Computed values

MnSc2Mg (P4/mmm)
functional: PBEsol
magnetic moment per atom: 0.20 Bohr magnetons per atom

hafnium triselenide (HfSe3) (P21/m), cadmium substituting for selenium (site 2 of 3), 1-in-24 replacement
functional: LDA
remark: doubtful: it includes the strain energy of another functional's geometry
energy of substitution: -0.11 eV

W2SeTe3 (P21/m), freestanding sheet, 2L
functional: HSE12s
E_vac − E_VBM: 4.83 eV

Zn3Mg2Se5 (I-4m2), (100) face, d_slab = 4.1 Å
functional: HISS
computed E_gap: 3.97 eV

Sr2IrNiO6 (I4/m), (100) surface, 10.9 Å film
functional: PBEsol
work function φ: 4.95 eV

Ir2Ca2GeSi (P4mm), neutral vacancy on the iridium sublattice, 24-atom host supercell
functional: r2SCAN
density of states within about 0.4 eV of the Fermi energy: 0.470 states/eV per atom

Al6Mn (Cmcm), silicon substituting for aluminum (site 1 of 3), 1-in-36 replacement
functional: SCAN+rVV10
density of states within about 0.4 eV of the Fermi energy: 0.293 states/eV per atom

RuSbAs (P21/c)
functional: PBEsol
E_form: -0.32 eV per atom

dicalcium cuprate (Ca2CuO3) (Immm), gallium substituting for copper, 1-in-5 replacement
functional: r2SCAN
lattice parameter a: 3.240 Å
lattice constant b: 3.807 Å
c-axis lattice parameter: 12.20 Å
average of the 4 shortest interatomic distances from the doping site: 1.886 Å
ΔV/V (per-atom volumes): 1.170 %

SnPd2Sc2 (R-3m), (0001) face, d_slab = 4.9 Å
functional: rMS-RPBEl
density of states within about 0.2 eV of the Fermi energy: 0.809 states/eV per atom

InPd2Zr, (110)-oriented film, approximately 7 Å thick, with Al on the outermost In sites
functional: BLYP
remark: doubtful
density of states within about 0.2 eV of the Fermi energy: 0.698 states/eV per atom

Na2TeI6 (R-3)
functional: HSE06+D3
GH: 4.51 GPa
Young's modulus (Voigt–Reuss–Hill average): 11.29 GPa
elastic stiffness c11: 21.15 GPa
elastic stiffness c12: 6.69 GPa
elastic stiffness c13: 3.33 GPa
elastic stiffness c33: 7.98 GPa